KTlLi4Nb2S8 (space group Pm) by PBEsol → average volume per atom 26.5 A^3/atom
PtAu2 (space group C2/m) by EAM (force field) → average volume per atom 17.2 A^3/atom
W2TiC3 (space group Cm) by PBEsol → density of states within about 0.2 eV of the Fermi energy 0.575 states/eV per atom, isotropically averaged Drude plasma energy 2.950 eV, (ρλ)_avg over directions 16.35 10⁻¹⁶ Ω m²
Sc3Pt2Zn (space group P4/mmm) by PET-OMat-S (machine-learned potential) (remark: without LO-TO splitting) → ω_max(Γ) 265 1/cm